We ran r2SCAN on Ca on Zr's site next to Nb on Zr's site in monoclinic ZrO2 (space group P21/c) (charge -1) and found that its Bader charge of O (one atom 3.0 Å from the defect's centre, the higher in value of 2 sorts there) is -1.27 e, its Bader charge of Zr (one atom 3.1 Å from the defect's centre) is 2.64 e, its Bader charge of O (one atom 3.4 Å from the defect's centre) is -1.36 e, its Bader charge of O (mean over 2 atoms 3.8 Å from the defect's centre) is -1.35 e, its Bader charge of O (one atom 4.0 Å from the defect's centre) is -1.33 e and its Bader charge of Zr (one atom 4.2 Å from the defect's centre) is 2.64 e. We ran r2SCAN on r2SCAN+rVV10 geometries on a surface O atom (bonded to 2 Al, and to Al of the adsorbate; level with the adsorbate-free surface's top heavy atom) beside the adsorbed product of the step O-H* + AlMe2(OiPr) → O-AlMe(OiPr)* + CH4 on hydroxylated α-Al2O3(0001) surface with 15.3 bridging OH groups per nm² (coverage 0.73 per nm²) (remark: the product may have lower forms) and found that its Bader charge of O (ground state) is -1.66 e and its Bader charge of O (with the core hole, counting its charge) is -0.93 e. When a surface O atom (bonded to H and 2 La, and to Zn of the adsorbate; level with the adsorbate-free surface's top heavy atom; one of 3 alike) beside the adsorbed product of the step O-H* + ZnEt2 → O-ZnEt* + C2H6 on hydroxylated hexagonal La2O3(0001), with 10.0 OH per nm² (coverage 0.83 per nm²) is calculated with r2SCAN on r2SCAN+rVV10 geometries (remark: one of several forms of this termination; the surface is metastable, as it has a lower form; the product may have lower forms; a little less sure, as it converged slowly), the Bader charge of O (with the core hole, counting its charge) is -0.83 e. When substitutional C on the O site complexed with substitutional Sn on the Hf site in baddeleyite-type HfO2 (charge +2, on the O site with 3 Hf at 2.04 to 2.14 Å) is calculated with r2SCAN, the Bader charge of O (one atom 5.4 Å from the defect's centre) is -1.33 e. We ran r2SCAN on a single O atom inserted into amorphous Ni55W45 (in one cell, at the most stable site, with nearby atoms W 2.06, W 2.19, W 2.21, W 2.23, W 2.46 Å away) (remark: a most stable site has a host atom moved to another place, and a lower one may have been missed; a learned potential made the glass) and found that its Bader charge of O is -1.21 e, its rough partial volume of O is 3.3 Å³ and its largest displacement of a host atom (one of Ni) is 3.26 Å. We ran r2SCAN on r2SCAN+rVV10 geometries on an O atom (bonded to C) of intact adsorbed CO on clean GaN(10-10) (coverage 1.01 per nm²) and found that its Bader charge of O (ground state) is -1.14 e, its Bader charge of O (with the core hole, counting its charge) is -0.68 e and its adsorbate's gain of Bader electrons with the core hole (which overstates the charge transfer) is 0.68. When a surface O atom (bonded to Si, and to Y of the adsorbate; accepting an H bond from O; 0.3 Å below the adsorbate-free surface's top heavy atom) beside the adsorbed product of the step O-H* + Y(MeCp)3 → O-Y(MeCp)2* + MeCpH on (101) face of alpha-cristobalite SiO2 carrying 4.9 hydroxyls per square nanometre as single silanols (coverage 0.61 per nm²) is calculated with r2SCAN on r2SCAN+rVV10 geometries (remark: the product may have lower forms), the Bader charge of O (ground state) is -1.55 e and the Bader charge of O (with the core hole, counting its charge) is -0.87 e. We ran r2SCAN on r2SCAN+rVV10 geometries on a surface O atom (bonded to Ta, and to Si of the adsorbate; accepting an H bond from O; 1.1 Å below the adsorbate-free surface's top heavy atom) beside reacted SiH2Cl2 (split into ClH2Si (on O) and Cl (on Ta)) on amorphous Ta2O5 with 4.7 OH per nm² (coverage 0.79 per nm²) (remark: one small patch, and a learned potential made the glass; the surface is metastable, as it has a lower form; other products may be lower) and found that its Bader charge of O (ground state) is -1.46 e and its Bader charge of O (with the core hole, counting its charge) is -0.85 e. When a surface O atom (bonded to Ti, and to Ti of the adsorbate; 0.4 Å above the adsorbate-free surface's top heavy atom) beside the adsorbed product of the step O-H* + TiCl4 → O-TiCl3* + HCl on hydroxylated anatase TiO2(001), with 4.7 terminal OH per nm² (coverage 0.78 per nm²) is calculated with r2SCAN on r2SCAN+rVV10 geometries (remark: the real surface's full reconstruction is left out; the product may have lower forms), the Bader charge of O (ground state) is -1.04 e and the Bader charge of O (with the core hole, counting its charge) is -0.69 e. We ran r2SCAN on r2SCAN+rVV10 geometries on an O atom (in C3NiO3; bonded to C; O-C 1.13 Å) of the adsorbed product of the step Ni(CO)4 → Ni(CO)3* + CO* on Pt(111) (clean surface) (coverage 0.94 per nm²) (remark: the program warned about the relaxation's electronic state; the product may have lower forms) and found that its Bader charge of O (ground state) is -1.10 e. We ran r2SCAN on r2SCAN+rVV10 geometries on a surface O atom (bonded to H and 2 Zn; 0.1 Å above the adsorbate-free surface's top heavy atom; one of 2 alike) beside the adsorbed product of the step O-H* + Hf(NMe2)4 → O-Hf(NMe2)3* + HNMe2 on hydroxyl-terminated wurtzite ZnO(0001) with bridging OH at a surface density of 5.6 nm⁻² (coverage 0.92 per nm²) (remark: the slab has an unscreened polarization field; the product may have lower forms) and found that its Bader charge of O (ground state) is -1.26 e, its Bader charge of O (with the core hole, counting its charge) is -0.80 e and its range of the initial-state O 1s shifts over the like atoms (highest less lowest) is 0.13 eV. When substitutional N on the O site complexed with substitutional Sc on the Hf site in HfO4Zr (space group Pc) (polar orthorhombic phase, Hf and Zr in alternate (001) planes, charge +2, on the O site with 2 Hf at 2.04 to 2.13 Å and 1 Zr at 2.17 Å) is calculated with r2SCAN, the Bader charge of O (one atom 3.0 Å from the defect's centre) is -1.32 e, the Bader charge of O (mean over 3 atoms 3.2 Å from the defect's centre) is -1.33 e, the Bader charge of Zr (one atom 3.2 Å from the defect's centre) is 2.68 e, the Bader charge of O (one atom 3.3 Å from the defect's centre) is -1.33 e, the Bader charge of O (one atom 3.4 Å from the defect's centre) is -1.34 e and the Bader charge of O (mean over 2 atoms 3.5 Å from the defect's centre) is -1.33 e. When an O atom (in HO3Ru; bonded to Ru) of reacted RuO4 (split into GeHO3Ru (with GeH from the slab, on Ge) and O (on Ge)) on H–Ge(100)(2×1) with one Ge–H bond per dimer atom (coverage 0.78 per nm²) is calculated with r2SCAN on r2SCAN+rVV10 geometries (remark: other products may be lower), the Bader charge of O (ground state) is -0.64 e. When a surface O atom (bonded to 3 Cu, and to Si of the adsorbate; 0.2 Å above the adsorbate-free surface's top heavy atom) beside reacted Si2Cl6 (split into Cl4Si2 (on Cu and O) and 2 × Cl (on Cu)) on clean Cu2O(111) (coverage 0.81 per nm²) is calculated with r2SCAN on r2SCAN+rVV10 geometries (remark: another termination may be more stable; the surface is metastable, as it has a lower form; other products may be lower), the Bader charge of O (ground state) is -1.42 e and the Bader charge of O (with the core hole, counting its charge) is -0.89 e. We ran r2SCAN on substitutional Na on the Mg site complexed with substitutional Ti on the Mg site in rocksalt MgO (charge +1) and found that its Bader charge of O (mean over 2 atoms 1.5 Å from the defect's centre) is -1.47 e, its Bader charge of O (mean over 2 atoms 2.5 Å from the defect's centre) is -1.54 e, its Bader charge of Mg (mean over 2 atoms 2.6 Å from the defect's centre) is 1.67 e, its Bader charge of O (mean over 2 atoms 2.6 Å from the defect's centre) is -1.65 e, its Bader charge of O (mean over 2 atoms 3.3 Å from the defect's centre) is -1.55 e and its Bader charge of O (mean over 2 atoms 3.4 Å from the defect's centre) is -1.65 e. We ran r2SCAN on r2SCAN+rVV10 geometries on an O atom (in ClMoO2; bonded to Mo, and to Si of the surface; one of 2 alike) of reacted MoO2Cl2 (split into ClMoO2 (on Si) and Cl (on Si)) on clean Si(111)(2×2), adatom–rest-atom model (coverage 0.65 per nm²) (remark: the real surface's full reconstruction is left out; other products may be lower; less sure, as electrons probably drifted into a level that the hole pulls down) and found that its Bader charge of O (with the core hole, counting its charge) is -0.84 e and its adsorbate's gain of Bader electrons with the core hole (which overstates the charge transfer) is 0.47. When substitutional Si on the Al site complexed with an O-site vacancy in rhombohedral AlLaO3 (charge +1, atom: O with 1 Si at 1.83 Å, 1 Al at 1.99 Å and 4 La at 2.58 to 2.80 Å, 1.8 Å from the defect) is calculated with r2SCAN, the Bader charge of O (ground state) is -1.57 e and the change in the Bader charge of O (from the perfect crystal) is -0.02 e. When an O atom (in CHO2; bonded to C, and to In of the surface; one of 2 alike) of the adsorbed product of the step OH* + HCOOH → O2CH* + H2O on hydroxylated bixbyite In2O3(111), with 3.4 bridging OH per nm² (coverage 0.56 per nm²) is calculated with r2SCAN on r2SCAN+rVV10 geometries (remark: the product may have lower forms), the Bader charge of O (ground state) is -1.24 e, the Bader charge of O (with the core hole, counting its charge) is -0.72 e, the adsorbate's gain of Bader electrons with the core hole (which overstates the charge transfer) is 0.20 and the range of the initial-state O 1s shifts over the like atoms (highest less lowest) is 0.09 eV. When a surface O atom (bonded to 2 Ga, and to Al of the adsorbate; 0.4 Å above the adsorbate-free surface's top heavy atom) beside reacted AlMe3 (split into C2H6Al (on Ga and O) and CH3 (on Ga)) on bare (010)-oriented β-Ga2O3 surface (coverage 0.73 per nm²) is calculated with r2SCAN on r2SCAN+rVV10 geometries (remark: the surface is metastable, as it has a lower form; other products may be lower), the Bader charge of O (ground state) is -1.41 e and the Bader charge of O (with the core hole, counting its charge) is -0.85 e. When O(i) migration in Si2Ta (space group P6222) (at the highest saddle for diffusion within the (001) plane, O next to 2 Si and 1 Ta) is calculated with r2SCAN, the Bader charge of O is -1.68 e and the Bader volume of O is 9.8 Å³. We ran r2SCAN on substitutional Be on the Al site complexed with substitutional O on the As site in zincblende AlAs (space group F-43m) (charge 0, atom: O with 3 Al at 1.92 Å, part of the defect) and found that its Bader charge of O (ground state) is -1.72 e.